Computed values

[PBEsol] rhombohedral Sn6Si3Ge (space group R3m, No. 160): E_form = 0.11 eV/atom
[r²SCAN] cubic Pd2ZnIn(110) (space group Fm-3m, No. 225), 8.9 Å slab: avg. NN distance rNN = 2.672 angstrom, geometric slab thickness excluding atomic radii = 7.258 angstrom, minimum interatomic distance = 2.619 angstrom